compound  case  theory  remark  gallium-69 contact hyperfine constant [MHz]  anisotropic part (A∥ − a_iso)/2 of the ⁶⁹Ga hyperfine interaction [MHz]
wurtzite GaN  defect pair of a substitutional Fe impurity at the Ga site and a substitutional Al impurity at the Ga site (Fe_Ga–Al_Ga), charge 0, spin 5/2, about C1 symmetry, nucleus: Ga with 4 N at 1.94 to 1.95 Å, 3.18 Å from the atom with the most spin, the higher in isotropic coupling's size of 2 such  r²SCAN on HSE06 geometries  the isotropic part lacks core polarization; in a test radical the isotropic part was over 25% off the all-electron value  7.54  0.99